DFT results

At the DFT-r2SCAN level, ZnIr2Te4 (space group I41/amd) shows a lattice parameter a of 7.954 Å and a cell length c of 11.25 Å.
At the DFT (LDA) level, neutral antisite Al on the As sublattice (site 2 of 2) in ordered AlP0.25As0.75 (space group I-42m) (supercell of 64 atoms) shows a net spin magnetisation per cell of 1.961 Bohr magnetons and a largest atomic spin magnetic moment of 0.571 Bohr magnetons.
According to GAM, Ag12Zn3Ga (space group P4/mmm) has a density of states within about 0.4 eV of the Fermi energy of 0.285 states/eV per atom.
According to DFT-HSE06, the (11-20) surface of NiCuAl3 (space group R3m) (6.9 Å film) (remark: doubtful: it includes the strain energy of another functional's geometry) has an E_surf of 1.39 J/m^2.
At the HSE06+D3(BJ) level, MgV2Cl6 (space group C2/m) (remark: not the ground state) shows a calculated largest energy gap near the Fermi level of 4.084 eV, a calculated HOMO-LUMO energy gap ΔEHL of 4.084 eV and a largest atomic spin magnetic moment of 2.640 Bohr magnetons.
At the DFT-HSE06 level, Nb substituting for Ta in ZrTaIr2Si2 (space group P21/m) (1-in-4 replacement) shows a density of states within about 0.4 eV of the Fermi energy of 0.364 states/eV per atom.
According to DFT-HSE06, V2IrTe6(010) surface (space group C2/m) (slab thickness = 4.0 Å) has a net spin moment of 0.23 Bohr magnetons per atom.
According to EV93, Ti8Ir2Ga(110) surface (space group C2/m) (slab thickness = 12.3 Å) has a density of states within about 0.2 eV of the Fermi energy of 1.144 states/eV per atom.
According to HSE06+D3(BJ), TaSn2S3Te2Se (space group Cm) (remark: doubtful: it includes the strain energy of another functional's geometry) has an energy of mixing ΔE_mix (reference states: TaSn2S3Se3 and TaSn2S3Te3, both in space group Cm) of -8.545 meV/atom.
According to DFT-HSE06, Ta substituting for Mo in A15 Mo3Ge (1-in-24 replacement) has a density of states within about 0.4 eV of the Fermi energy of 0.396 states/eV per atom.
At the BEEF-vdW level, a neutral vacancy on the Mo sublattice in Nb2MoRu9 (space group P4/mmm) (relative to the pure elements, supercell of 48 atoms) (remark: doubtful: it includes the strain energy of another functional's geometry) shows a formation energy E_f of 3.07 eV.
At the DFT-r2SCAN level, AlSiO3(10-10) surface (space group P-31m) (slab thickness = 4.1 Å) shows an E_surf of 1.59 J/m^2.
At the HISS level, Co2PtNi2Al3 (space group Cmmm) shows a density of states within about 0.4 eV of the Fermi energy of 0.332 states/eV per atom.
According to DFT-HSE06, Sc2Cu4AlGa5 (space group Cmmm) (remark: doubtful: the cell and its end members may not have kept one structure) has an energy of mixing ΔE_mix (reference states: ScCu2Al3 and ScCu2Ga3, both in space group P6/mmm) of -7.437 meV/atom.
At the EV93 level, a neutral Li interstitial in GeS2O8 (space group C2/m) (33-atom cell) shows a net spin magnetisation per cell of 0.996 Bohr magnetons and a largest atomic spin magnetic moment of 0.420 Bohr magnetons.
According to DFT-HSE06, BaMgAuGa2(100) surface (space group Imm2) (slab thickness = 8.9 Å) has a calculated electronic band gap of 0.00 eV.
According to SevenNet-0 (machine-learned potential), NaReF6 (space group Fm-3m) has an E_form of -2.35 eV per atom.
According to DFT-PBEsol, Sb substituting for As in InAlPAs (space group I212121) (1 in 10) has a calculated largest energy gap near the Fermi level of 1.085 eV and a calculated HOMO-LUMO energy gap ΔEHL of 1.085 eV.
At the DFT-HSE06 level, dizirconium carbide (Zr2C) (space group R-3m) shows a density of states within about 0.2 eV of the Fermi energy of 0.452 states/eV per atom and an avg. Fermi velocity vF of 4.719 10⁵ m/s.
At the DFT-HSE06 level, BaAu2InBi (space group I-4m2) shows a calculated electronic band gap of 0.00 eV.
At the DFT-r2SCAN level, Ti substituting for V in V2WB6 (space group P6/mmm) (1 in 6) shows a lattice parameter a of 5.237 Å, a cell length c of 3.106 Å, a mean distance between the dopant and its 12 nearest neighbours of 2.339 Å and a ΔV_atom/V_atom of 0.825 %.
At the PET-OMat-S (machine-learned potential) level, Au5Ag4 (space group I4/mmm) shows a volume of 17.8 Å3/atom.
At the r2SCAN+SOC level, PdPtGe(100) surface (space group I-4m2) (slab thickness = 7.9 Å) (remark: doubtful: it includes the strain energy of another functional's geometry) shows an E_surf of 1.33 J/m^2.
At the DFT-HSE06 level, the (010) surface of Sc2Se3 (space group Fddd) (8.0 Å film) shows a calculated minimum vertical band gap of 1.783 eV. In experiments on bulk Sc2Se3 (Fddd), the band gap is 2.13 eV.
At the DFT-r2SCAN level, the (100) surface of ZrCuSi2 (space group P4/nmm) (3.7 Å film) (remark: doubtful: it includes the strain energy of another functional's geometry) shows an E_surf of 1.76 J/m^2.
According to DFT-r2SCAN, a sheet of Re2SSeTe2 (space group P-1) (3 layers) has a calculated minimum vertical band gap of 1.115 eV.
At the DFT-r2SCAN level, a neutral C vacancy (next to 4 Sc and 2 Ta) in ScTaC2 (space group Pmmn) (32-atom cell) shows a mean radial displacement of the defect's first coordination shell (positive outward) of 0.077 Å and a displacement d_max of the most displaced host atom of 0.141 Å.
According to r2SCAN+rVV10, Si2S3 (space group R-3) has a volume of 20.3 Å3/atom.
According to DFT-r2SCAN, Ta3Mo(100) surface (space group Pmma) (slab thickness = 9.2 Å) has an electron work function of 4.78 eV.
At the DFT-PBEsol level, YNbNi2Sn2 (space group R3m) shows a calculated largest energy gap near the Fermi level of 0.407 eV and a calculated HOMO-LUMO energy gap ΔEHL of 0.407 eV.
At the MS-PBEl level, the (010) surface of RhSbO4 (space group P21/c) (4.6 Å film) (remark: doubtful: it includes the strain energy of another functional's geometry) shows an E_surf of 1.00 J/m^2.
At the TASK level, Sb substituting for Ni (site 2 of 2) in α-nickel(II) molybdate (1-in-4 replacement) shows a net spin magnetisation per cell of 4.989 Bohr magnetons and a largest atomic spin magnetic moment of 1.701 Bohr magnetons.